Computed values

In2Ga2GeO8 (C2/m), -2% biaxial strain in the (001) plane / PBEsol+D3 / electron band mass 0.24 m_e
Na$_{2}$YLaTe$_{4}$ (P2/m) / r2SCAN-L / E$_{form}$ -1.56 eV per atom
BaLi$_{4}$As$_{2}$ (R$\bar{3}$m) / HSE06 / theoretical band gap 1.25 eV
Sc$_{2}$AsSb (P6$_{3}$/mmc) / PBEsol / single-crystal elastic constant C33 135.0 GPa / single-crystal elastic constant C44 72.01 GPa / Poisson's ratio (Hill) 0.263 / aggregate compressional wave velocity V$_{P}$ 5.171 km s⁻¹ / shear sound speed (polycrystalline) 2.933 km s⁻¹ / elastic Debye temperature θ$_{D}$ 345.2 K
Fe$_{3}$PtNi$_{2}$ (Cmmm), +3.6% shear strain between [001] and [100] / AM05 / theoretical band gap 0.00 eV
NbRu (P4/nmm) / SevenNet-l3i5 (machine-learned potential) / bulk modulus B 209 GPa
Y$_{2}$Cr$_{2}$B$_{3}$ (C2/m), on the lattice of Y2Cr2C3 / PBEsol / D(E) averaged from about 0.2 eV below to about 0.2 eV above E$_{F}$ 0.699 states/eV per atom
BaIr$_{2}$Tl$_{5}$ (Immm), at 3 GPa / r²SCAN / atomic volume 25.0 Å3/atom
PbSiCSn (Pmm2) / MN15-L / D(E) averaged from about 0.2 eV below to about 0.2 eV above E$_{F}$ 0.272 states/eV per atom
VCdI$_{4}$ (C2/m) / revTPSS (remark: doubtful: it includes the strain energy of another functional's geometry) / E$_{form}$ -0.66 eV per atom
HfTi$_{3}$Ge$_{4}$ (Pmmm) / r²SCAN / lattice parameter a 3.753 Å / b lattice parameter 4.770 Å / unit-cell edge length c 7.467 Å / crystallographic density D$_{x}$ 7.610 g/cm^3 / ⟨d$_{NN}$⟩ 2.632 Å / shortest Ti–neighbor distance in the first coordination shell 2.598 Å
BaCuMnSe$_{3}$ (P2$_{1}$/m) / vdW-DF / D(E) averaged from about 0.4 eV below to about 0.4 eV above E$_{F}$ 0.374 states/eV per atom / spin polarization near the Fermi level 86.46 % / largest local spin magnetic moment μ$_{spin}$ 3.874 μ_B
La$_{2}$NiZn$_{3}$ (Pmm2) / MACE-MPA-0 (machine-learned potential) / bulk modulus B 49 GPa
Ge$_{2}$Si (I4/mmm), started as I4/mmm / r²SCAN / E$_{form}$ 0.55 eV per atom
Pd6Pt (C2/m) / MS1 / atomic volume 14.6 Å3/atom
CGeSi (P-3m1) / rMS-RPBEl (remark: doubtful: it includes the strain energy of another functional's geometry) / E$_{form}$ 1.22 eV per atom